ωB97M-V//r2SCAN+rVV10 predicts that a full inhibitor layer of HCOOH (bound by HCOOH + NH2* → CHO2* + NH3) on amorphous Si3N4 with 4.3 NH2 and 4.3 NH per nm² (1.16 nm² cell, 4.3 molecules per nm²) (remark: r2SCAN+rVV10 missed its lab check on layers' densities and losses; one patch of a glass that a learned potential made; the slab has a lower form) has a mean reaction energy per molecule of -0.50 eV and a reaction energy of putting back the most weakly held molecule of -0.41 eV.

rev-vdW-DF2 on r2SCAN+rVV10 geometries gives single V atom on freestanding monolayer 1H-MoS<sub>2</sub> with a top-and-bottom S pair both substituted by O (remark: not checked against measurements; a trap on the path costs more to leave; assumes that the spin changes freely) a barrier to pass through the sheet from where it lands of 2.39 eV.

r2SCAN+rVV10 predicts that the reaction O-H* + HfI4 → O-HfI3* + HI on TiN(111), with a full layer of O in the places of the next N, and H on one O in three (0.93 nm² cell) has a H-I distance at the transition state (a bond that the reaction forms) of 2.03 Å, a Hf-O distance at the transition state (a bond that the reaction forms) of 2.19 Å, a O-H distance at the transition state (a bond that the reaction breaks) of 1.09 Å, a Hf-I distance at the transition state (a bond that the reaction breaks) of 4.00 Å, a lower bound on the transition state's imaginary frequency of 32 cm-1 and a zero-point correction to the transition-state energy (relative to the separated reactants) of -0.10 eV.

r2SCAN-D4//ωB97X-D3(BJ) (ωB97X-V for some structures) gives the vapor-phase conversion of MoCl<sub>4</sub> and SiH<sub>2</sub>Cl<sub>2</sub> into MoHCl<sub>3</sub> and SiHCl<sub>3</sub> by exchange of ligands (remark: not checked against measurements) an activation enthalpy at 298 K (from separated reactants, triplet path) of 84.4 kJ/mol.

r2SCAN on r2SCAN+rVV10 geometries gives intact adsorbed MeCHO on Ru(0001), with a quarter layer of O in hcp hollows (2×2) (coverage 0.99 per nm²) a work function with the adsorbate of 3.99 eV.

r2SCAN+rVV10 predicts that an isolated F atom on a single WSe<sub>2</sub> layer (remark: not checked against measurements) has an adsorption energy from the free atom (negative if bound) of -1.522 eV.

r2SCAN-D4//ωB97X-D3(BJ) predicts that gaseous CO(OH)2 (name: carbonic acid) has an adiabatic ionization energy of 10.89 eV.

r2SCAN+rVV10 predicts that Mg-substituted wurtzite Al<sub>0.75</sub>Sc<sub>0.25</sub>N, 12.5% on cation sites, with 4.17% of N sites vacant to compensate (stress-free, one quasi-random Al30Sc12Mg6N46 cell, single domain) (remark: this method missed its lab check) has a piezoelectric constant d33 of 24.4 pm/V, a piezoelectric constant d31 of -8.5 pm/V, a piezoelectric constant d15 of -2.5 pm/V and a piezoelectric constant d33,f of a clamped film (along c) of 13.80 pm/V.